| Crystal | System | Method | Remark | Result |
|---|---|---|---|---|
| CaTiO3-based perovskite alloy with 1 Y on the Ti sublattice and 1 F on the O sublattice per 8 formula units | lowest arrangement found, stress-free, space group P1 | r2SCAN+rVV10 | not checked against measurements | mean calcium–ligand distance 2.441 Å; minimum Ca bond distance d_min 2.272 Å; effective coordination number (ECoN) of Ca 7.1; maximum calcium offset with respect to its site in the ideal structure 0.35 Å; mean titanium–ligand distance 1.944 Å; minimum Ti bond distance d_min 1.787 Å |
| CaSnO3 (ilmenite type) | stress-free, space group R-3 | r2SCAN+rVV10 | not checked against measurements; the ilmenite-type cell's phonons weren't tested | mean calcium–ligand distance 2.344 Å; effective coordination number (ECoN) of Ca 5.8; mean tin–ligand distance 2.083 Å; effective coordination number (ECoN) of Sn 5.9 |
| CaTiO3-based perovskite alloy with 1 La on the Ca sublattice and 1 Ga on the Ti sublattice per 8 formula units | one quasi-random cell, stress-free, space group P1 | r2SCAN+rVV10 | not checked against measurements | mean calcium–ligand distance 2.478 Å; minimum Ca bond distance d_min 2.315 Å; effective coordination number (ECoN) of Ca 7.7; maximum calcium offset with respect to its site in the ideal structure 0.27 Å; mean lanthanum–ligand distance 2.533 Å; minimum La bond distance d_min 2.378 Å |
| defect pyrochlore CaHfO3 | stress-free, space group P1 | r2SCAN+rVV10 | not checked against measurements; the defect-pyrochlore cell is probably only metastable; the defect-pyrochlore cell is partly reconstructed; the defect-pyrochlore cell's phonons weren't tested | mean calcium–ligand distance 2.414 Å; effective coordination number (ECoN) of Ca 6.1; mean hafnium–ligand distance 2.093 Å; effective coordination number (ECoN) of Hf 5.9 |
| perovskite CaZrO3 | (001) film at +3% biaxial strain, space group Cc | r2SCAN+rVV10 | not checked against measurements | mean calcium–ligand distance 2.413 Å; minimum Ca bond distance d_min 2.343 Å; effective coordination number (ECoN) of Ca 5.9; maximum calcium offset with respect to its site in the ideal structure 0.56 Å; mean zirconium–ligand distance 2.107 Å; minimum Zr bond distance d_min 2.049 Å |
| wurtzite CaO | stress-free, space group P63/mmc | r2SCAN+rVV10 | not checked against measurements; the wurtzite cell's phonons weren't tested | mean calcium–ligand distance 2.320 Å; effective coordination number (ECoN) of Ca 4.9 |
| perovskite CaTiO3 with 2 substitutional Ga_Ti and 1 V_O in 8 formula units | lowest arrangement found, stress-free, space group Pm | r2SCAN+rVV10 | not checked against measurements | mean calcium–ligand distance 2.457 Å; minimum Ca bond distance d_min 2.274 Å; effective coordination number (ECoN) of Ca 7.3; maximum calcium offset with respect to its site in the ideal structure 0.28 Å; mean titanium–ligand distance 1.953 Å; minimum Ti bond distance d_min 1.920 Å |
| perovskite CaTiO3 with 1 substitutional Ti_Ca and 1 V_Ca in 8 formula units | lowest arrangement found, stress-free, space group Pmm2 | r2SCAN+rVV10 | not checked against measurements | mean calcium–ligand distance 2.444 Å; minimum Ca bond distance d_min 2.254 Å; effective coordination number (ECoN) of Ca 7.7; maximum calcium offset with respect to its site in the ideal structure 0.62 Å; mean titanium–ligand distance 1.938 Å; minimum Ti bond distance d_min 1.788 Å |
| nonstoichiometric perovskite CaTiO3 missing 1 Ti and 2 O per 8-formula-unit supercell | lowest arrangement found, stress-free, space group P1 | r2SCAN+rVV10 | not checked against measurements | mean calcium–ligand distance 2.451 Å; minimum Ca bond distance d_min 2.277 Å; effective coordination number (ECoN) of Ca 7.1; maximum calcium offset with respect to its site in the ideal structure 0.59 Å; mean titanium–ligand distance 1.927 Å; minimum Ti bond distance d_min 1.715 Å |
| perovskite CaTiO3 with 1 Y for Ti and 1 interstitial H in 8 formula units | lowest arrangement found, stress-free, space group P1 | r2SCAN+rVV10 | not checked against measurements | mean calcium–ligand distance 2.449 Å; minimum Ca bond distance d_min 2.264 Å; effective coordination number (ECoN) of Ca 7.1; maximum calcium offset with respect to its site in the ideal structure 0.45 Å; mean titanium–ligand distance 1.938 Å; minimum Ti bond distance d_min 1.823 Å |
| Ruddlesden-Popper Ca3Sn2O7 | stress-free, space group Cmc21 | r2SCAN+rVV10 | not checked against measurements | mean calcium–ligand distance 2.382 Å; minimum Ca bond distance d_min 2.248 Å; effective coordination number (ECoN) of Ca 5.8; maximum calcium offset with respect to its site in the ideal structure 0.40 Å; mean tin–ligand distance 2.066 Å; minimum Sn bond distance d_min 2.040 Å |
| RP-phase Sr3Ti2O7 with 2 Ca_Sr per 2 f.u. | lowest arrangement found, stress-free, space group Cc | r2SCAN+rVV10 | not checked against measurements | mean calcium–ligand distance 2.462 Å; minimum Ca bond distance d_min 2.350 Å; effective coordination number (ECoN) of Ca 6.5; maximum calcium offset with respect to its site in the ideal structure 0.18 Å; mean strontium–ligand distance 2.667 Å; minimum Sr bond distance d_min 2.384 Å |
| Ca-doped BaZrO3 perovskite (6 Ca replacing Ba per 8 f.u.) | one quasi-random cell, stress-free, space group P42mc | r2SCAN+rVV10 | not checked against measurements | mean calcium–ligand distance 2.455 Å; minimum Ca bond distance d_min 2.296 Å; effective coordination number (ECoN) of Ca 6.4; maximum calcium offset with respect to its site in the ideal structure 0.46 Å; mean barium–ligand distance 2.827 Å; minimum Ba bond distance d_min 2.599 Å |
| CaTiO3-based perovskite alloy with 1 Ta on the Ti sublattice and 1 N on the O sublattice per 8 formula units | lowest arrangement found, stress-free, space group P1 | r2SCAN+rVV10 | not checked against measurements | mean calcium–ligand distance 2.466 Å; minimum Ca bond distance d_min 2.318 Å; effective coordination number (ECoN) of Ca 7.6; maximum calcium offset with respect to its site in the ideal structure 0.29 Å; mean titanium–ligand distance 1.957 Å; minimum Ti bond distance d_min 1.896 Å |
| Ruddlesden-Popper phase Ca4Hf3O10 | stress-free, space group P21/c | r2SCAN+rVV10 | not checked against measurements; the Ruddlesden-Popper cell can't hold tilts that may lower it | mean calcium–ligand distance 2.403 Å; minimum Ca bond distance d_min 2.248 Å; effective coordination number (ECoN) of Ca 5.8; maximum calcium offset with respect to its site in the ideal structure 0.33 Å; mean hafnium–ligand distance 2.080 Å; minimum Hf bond distance d_min 2.054 Å |